r²SCAN+rVV10 predicts that the reaction Bi(CH3)3(g) → Bi(CH3)2* + CH3* (dissociative adsorption; Bi(CH3)2 goes to the As atom and CH3 to the In atom) at two bonded surface atoms (bare In and bare As) on unpassivated clean InAs(110) surface (1.57 nm² cell) has an interatomic distance of the newly created Bi-As bond in the reaction product of 2.73 Å and an interatomic distance of the newly created C-In bond in the reaction product of 2.17 Å.